DFT results

## AlN (10-10) face with all top aluminum sites singly occupied by OH and all top nitrogen sites singly occupied by hydrogen, Cl atom (bonded to Al; accepting an H bond from O) of intact adsorbed AlMe2Cl, coverage 1.08 × 10¹⁴ cm⁻²
PBEsol ΔSCF on r2SCAN+rVV10 geometries results
remark: its lab check passed, but had no case like this; the surface is metastable, as it has a lower form
Cl 2p3/2 BE (vs. E_vac of the adsorbate-free surface, one-point calibration to experiment): 203.43 eV

## surface-hydroxylated m-HfO2(-111) (2.3 OH_t and 2.3 OH_br per nm²), Cl atom (in Cl2OV; bonded to V, and to Hf of the surface) of the adsorbed product of the step O-H* + VOCl3 → O-VOCl2* + HCl, coverage 0.76 × 10¹⁴ cm⁻²
r2SCAN ΔSCF on r2SCAN+rVV10 geometries results
remark: its lab check passed, but had no case like this; the product may have lower forms
Cl 2p3/2 BE (vs. E_vac of the adsorbate-free surface, one-point calibration to experiment): 203.82 eV

## (111) face of silicon whose topmost atoms each carry a single chlorine atom, Cl atom (bonded to Si of the surface) of reacted ClF3 (split into Cl (on Si), 2 × F (on Si) and Cl2FSi (with Cl2Si from the slab, with no bond to the surface)), coverage 0.87 × 10¹⁴ cm⁻²
r2SCAN ΔSCF on r2SCAN+rVV10 geometries results
remark: other products may be lower
Cl 2p3/2 BE (vs. E_vac of the adsorbate-free surface, one-point calibration to experiment): 204.43 eV